DFT results

| crystal | symmetry | method | result |
|---|---|---|---|
| rhombohedral Pt | R-3m | DFT (r2SCAN) | real relative permittivity (n² − k²) at 633 nm -23; imaginary part of the relative permittivity at 633 nm 20 |
| orthorhombic HoCoSi | Pnma | DFT (r2SCAN) | heat of formation -0.70 eV atom⁻¹ |